Calculated properties

compound & symmetry & case & theory & remark & highest phonon wavenumber at q = 0 (without LO–TO splitting) [cm^-1] \\
\hline
Pt1 S4 Sn1 & C2/m & - & PET-OMat-S+D3(BJ) (machine-learned potential) & without LO-TO splitting & 350 \\
Ge1 Pd6 Si5 & P4mm & - & SevenNet-l3i5 (machine-learned potential) & without LO-TO splitting & 364 \\
α-LiAlO2 & R-3m & -0.5% uniaxial strain along [0001] & r2SCAN meta-GGA & without LO-TO splitting & 733 \\
Mo1 O6 Re1 & P4mm & - & r2SCAN meta-GGA & without LO-TO splitting & 944 \\
Ga2 La1 & P6/mmm & at the lattice parameters of LaCu$_2$ & MACE-MPA-0 (machine-learned potential) & without LO-TO splitting & 248 \\
Bi1 N2 Th2 & I4/mmm & under an applied pressure of 1 GPa & r2SCAN meta-GGA & without LO-TO splitting & 552 \\
rock-salt VC & Fm-3m & - & DFT (PBE) & without LO-TO splitting & 544 \\
ordered TaGe$_{0.5}$Sn$_{0.5}$ & P3m1 & - & DFT (PBEsol) & without LO-TO splitting & 243 \\